DFT results

1. ytterbium-doped zinc blende AlN, 8.33 at.% on the cation sublattice, stress-free, Al44Yb4N48 SQS supercell, one configuration: DFT (LDA) (remark: not checked against measurements) lattice constant a 4.403 Å